Computed values

## ferroelectric Pca2_1 Hf0.5Zr0.5O2(001) film sandwiched between W(110) electrodes under short-circuit conditions, 8 cation planes thick, ordered alloy, bcc W strained to fit the film, abrupt single-domain model, polarization counted from cubic fluorite, with 1/2 O removed and 1/2 N added for each outermost cation at its top interface
LDA on r²SCAN+rVV10 geometries results
remark: not checked against measurements; such voltages were far off in lab checks, mostly with the wrong sign
V_bi at D = 0 (top electron barrier minus bottom): -0.29 V

## hexagonal wurtzite AlN(0001) slab between the Ti-terminated (111) surfaces of two TiN electrodes shorted together, 8 cation planes thick, rock-salt TiN strained to fit the film, abrupt single-domain model, with 1/3 N removed for each outermost cation at its top interface
r²SCAN+rVV10 results
remark: not checked against measurements; sensitive to spin; such voltages were far off in lab checks, mostly with the wrong sign
V_bi at D = 0 (top electron barrier minus bottom): -0.73 V

## a shorted capacitor of wurtzite Al0.67Sc0.33N (0001) between Ti-ended TiN(111) electrodes, 8 cation planes thick, ordered alloy with zigzag chains of the rarer cation, rock-salt TiN strained to fit the film, abrupt single-domain model, with 1/3 N removed and 1/3 O added for each outermost cation at its top interface
PBEsol on r²SCAN+rVV10 geometries results
remark: not checked against measurements; the electrode is strained by up to 5.6%; a band edge may be pinned at the Fermi level; such voltages were far off in lab checks, mostly with the wrong sign
V_bi at D = 0 (top electron barrier minus bottom): -0.53 V

## a shorted capacitor of polar (Pca21) HfO2 (001) between W(110) electrodes, 8 cation planes thick, bcc W strained to fit the film, abrupt single-domain model, polarization counted from cubic fluorite, with 1/2 H added for each outermost cation at its top interface
RPBE on r²SCAN+rVV10 geometries results
remark: not checked against measurements; such voltages were far off in lab checks, mostly with the wrong sign
V_bi at D = 0 (top electron barrier minus bottom): 0.01 V